Computed values

RPBE at r2SCAN's lattice predicts that a hydrogen interstitial defect next to a gallium vacancy in zinc-blende GaP in F-43m (0 charge state, C_3v configuration) has a defect bond length d_H-P from a single-k-point calculation in the 64-site supercell of 1.427 angstrom.